Task: estimate the PBE result for the (101) surface plane of Co2LaAs2 (I4/mmm, no. 139) (film 3.8 angstroms in thickness).
Answer: magnetization M 0.2 μ_B/atom

Task: estimate the PBE result for the (010) surface plane of alumotantite (aluminium tantalate) (film 16.9 angstroms in thickness).
Answer: ionisation energy 7.0 eV

Task: estimate the LDA result for the (100) surface of InAlN2 (Pna21) (14.3 Å film) (remark: doubtful: it includes the strain energy of another functional's geometry).
Answer: γ_surf 2.0 J/m2

Task: estimate the PBE result for the (100) surface plane of ordered CoGe0.5Si0.5 (P21, no. 4) (film 8.9 angstroms in thickness).
Answer: work function φ 4.5 eV

Task: estimate the PBEsol result for Ge substituting for Si in orthorhombic PtSi (Pnma) (6.25% Ge).
Answer: N(E) within ~0.4 eV of EF 0.240 states/eV per atom

Q: What does SevenNet-l3i5+D3(BJ) (machine-learned potential) give for RbK2B2Ta3O12 (Amm2, no. 38)?
A: The Hill shear modulus is 61.76 GPa, the Young's modulus E in the Hill approximation is 163.6 GPa, the highest zone-center phonon frequency of the computed cell is 1290 cm^-1 and the alloy formation enthalpy from the P-62m parent compounds K3B2Ta3O12 and Rb3B2Ta3O12 is 0.219 meV/atom.

Q: What does PBEsol give for FeMn2Ge (Ama2, no. 40)?
A: The ΔHf is -0.1 eV atom⁻¹.

Q: What does r²SCAN give for the (110) surface plane of MoWN (P2/m, no. 10) (film 4.9 angstroms in thickness)?
A: The work function φ is 4.6 eV.

Q: What does HSE06@PBE give for the (100) surface plane of ZrO2 (zirconium dioxide) (P42/nmc, no. 137) (film 3.6 angstroms in thickness)?
A: The theoretical electronic band gap is 5.4 eV.
Experiment gives bulk ZrO2 (tetragonal, P42/nmc) a band gap of 5.8 eV.

Task: estimate the HSEsol result for Ge substituting for Al in InAlS3 (R32) (1 in 6) (remark: doubtful).
Answer: net μ_spin per cell 0.500 μB and maximum atom-resolved spin moment 0.107 μB

Q: What does PBE+D3(BJ) give for the (11-20) surface plane of Al2GaPAs2 (P3m1, no. 156) (film 5.9 angstroms in thickness) (remark: doubtful: it includes the strain energy of another functional's geometry)?
A: The γ_surf is 1.0 J/m2.

Q: What does TPSS give for the B_C defect in MoSiC2 (P-4m2, no. 115) (25% B doping)?
A: The N(E) within ~0.4 eV of EF is 0.562 states/eV per atom.

Task: estimate the LDA result for the (100) surface plane of TiYGe (P4/nmm, no. 129) (film 8.0 angstroms in thickness) (remark: doubtful: it includes the strain energy of another functional's geometry).
Answer: γ_surf 1.8 J/m2

Task: estimate the r²SCAN result for the (311) surface plane of Cu2Co (Fm-3m, no. 225) (film 4.9 angstroms in thickness) (remark: doubtful: it includes the strain energy of another functional's geometry).
Answer: γ_surf 0.5 J/m2

Task: estimate the r²SCAN result for the v_As (q = 0) defect (site 4 of 4) in In3As2Sb (Pm, no. 6) (24-atom supercell, referenced to the pure elements).
Answer: ΔEf 2.6 eV

Task: estimate the PBEsol result for a thin (110)-oriented layer of ordered Mg0.5Zn0.5O (parent-cubic {100} orientation, thickness of about 8 Å, with replacement of the outermost zinc by germanium).
Answer: mean nearest-neighbour distance 2.092 Å, vertical height h between the lowest and highest atoms 7.300 Å and distance from a substituent to the closest unsubstituted atom of the slab 2.179 Å

Task: estimate the PBEsol result for CuLaBaBO5 (P4bm, no. 100).
Answer: theoretical electronic band gap 0.0 eV

Task: estimate the HSE06 result for a freestanding sheet of GeSb2Te4 (GST124) (R3m, no. 160) (1 ML).
Answer: theoretical electronic band gap 0.7 eV

Task: estimate the PBE result for the v_Si (q = 0) defect (site 2 of 4) in ordered Hf0.5Ti0.5Si2 (Amm2, no. 38) (30-atom supercell, referenced to the pure elements) (remark: doubtful: it includes the strain energy of another functional's geometry).
Answer: ΔEf 0.6 eV

Task: estimate the PBEsol result for the (100) surface plane of SnGeSi (C2/m, no. 12) (slab thickness 12.4 Å, H-passivated).
Answer: CBM depth below vacuum 3.9 eV

Q: What does rev-vdW-DF2 give for the (001) surface plane of RhGe (rhodium germanide) (Pnma, no. 62) (film 13.0 angstroms in thickness) (remark: doubtful: it includes the strain energy of another functional's geometry)?
A: The γ_surf is 1.8 J/m2.

Q: What does r²SCAN give for the Nb_Ti defect (next to 6 Se) in TiSeTe (P-6m2, no. 187) (25% Nb doping)?
A: The N(E) within ~0.4 eV of EF is 0.595 states/eV per atom.

Q: What does PBE give for the (11-20) surface plane of NbTaCN (R3m, no. 160) (film 6.3 angstroms in thickness)?
A: The N(E) within ~0.2 eV of EF is 0.548 states/eV per atom.

Q: What does PBEsol give for the (111) surface plane of Tl3Th (Pm-3m, no. 221) (film 5.5 angstroms in thickness)?
A: The N(E) within ~0.2 eV of EF is 1.025 states/eV per atom.